r2SCAN+U+rVV10 predicts that AuMnBr4 (P-1, triclinic) has an effective mass of holes in the [11−1] direction of 1.0 mₑ, a m*_h (2° off [111]) of 4.0 mₑ and a m*_h (2° off [1−10]) of 6.8 mₑ. DFT (r2SCAN) predicts that Li2V2SeS3 (P3m1) has a valence-band hole effective mass within the ab plane of 1.6 mₑ and a hole eff. mass (c direction) of 23 mₑ. r2SCAN+rVV10 gives Cs6Br3Cl2 (C2/m, monoclinic) a hole effective mass at 17° from the normal to the bc plane of 2.1 mₑ, an effective mass of holes at 17° to the c-axis of 3.1 mₑ and a hole effective mass along [010] of 3.6 mₑ. DFT (r2SCAN) gives PdPt2F9 (C2) a m*_h (4° off [10−1]) of 9.9 mₑ, a hole effective mass along [010] of 32 mₑ and a m*_h (6° off [101]) of 43 mₑ. r2SCAN+rVV10 gives Ba10Bi3Sb3 (P-62m) a valence-band hole effective mass within the ab plane of 1.9 mₑ and a hole eff. mass (c direction) of 11 mₑ. DFT (r2SCAN) gives Sn2Ba6N (P21/c, monoclinic) a m_h at 2° to [100] of 0.22 mₑ and a m_h* (2° from c*) of 0.52 mₑ. r2SCAN+rVV10 predicts that RuKCl4 (P-1, triclinic) has an effective mass of holes in the [1−10] direction of 6.4 mₑ and a m*_h (6° off [110]) of 14 mₑ. r2SCAN+rVV10 predicts that Rb6I5 (C2/m, monoclinic) has a hole effective mass at 9° from the normal to the bc plane of 1.9 mₑ, an effective mass of holes at 9° to the c-axis of 4.6 mₑ and a hole effective mass along [010] of 5.8 mₑ. r2SCAN+rVV10 gives Sr2Ba3Sb3 (P63/mcm, hexagonal) a valence-band hole effective mass within the ab plane of 1.9 mₑ and a hole eff. mass (c direction) of 5.8 mₑ. r2SCAN+U+rVV10 predicts that FeCaCl6 (C2/c, monoclinic) has a m*_h (6° off [101]) of 1.6 mₑ, a m*_h (20° off [10−1]) of 7.5 mₑ and a hole effective mass along [010] of 18 mₑ.